## HfO2 (hafnium(IV) oxide) (space group Pca21, #29), Ti–H defect pair (Ti(Hf)–H(i)), charge 0, spin 1/2, about C1 symmetry, nucleus: Hf with 7 O at 2.03 to 2.23 Å, 3.89 Å from the atom with the most spin
r²SCAN on HSE06 geometries results
remark: hardly checked against measurements for such a metal; the electron may be partly the host's own; the isotropic part lacks core polarization
¹⁷⁷Hf Fermi contact hyperfine interaction: 4.91 MHz
¹⁷⁷Hf anisotropic hyperfine parameter b (A∥ = a + 2b): 0.32 MHz